Q: What does HISS give for a (001) slab of VMo2 [I4/mmm, no. 139] (t_film = 9.2 Å)?
A: The calculated bandgap is 0.0 eV.